DFT results

Compound	Case	Method	Remark	QTAIM charge of the reacting O atom at the transition state [e]	QTAIM charge of the reacting H atom at the transition state [e]	QTAIM charge of the reacting Mo atom at the transition state [e]	QTAIM charge of the reacting N atom at the transition state [e]
amorphous SiO2 with 4.1 OH per nm²	reaction O-H* + Mo(NtBu)2(NMe2)2 → O-Mo(NtBu)2(NMe2)* + HNMe2 (Mo(NtBu)2(NMe2)2 = bis(tert-butylimido)bis(dimethylamido)molybdenum) at a full inhibitor layer of acetic acid (bound by AcOH + OH* → C2H3O2* + H2O; 3.4 per nm²), less one molecule per cell,, 1.45 nm² cell	r²SCAN+rVV10	an unconfirmed saddle; one patch of a glass that a learned potential made; the slab has a lower form	-1.55	0.58	2.25	-1.19